According to DFT (PBEsol), cubic Zr₃SiO₈ [P4̄3m, no. 215] (under uniaxial strain of +3.6% in the [110] direction, other dimensions fixed) has a computed band gap of 3.59 eV.

According to HSE06 hybrid DFT, β-Si3N4 [P63/m] (+3% biaxial strain in the (11-20) plane) has a computed band gap of 5.17 eV. When unstrained Si3N4 (amorphous) is measured, the band gap is 5.0 eV (approximate value).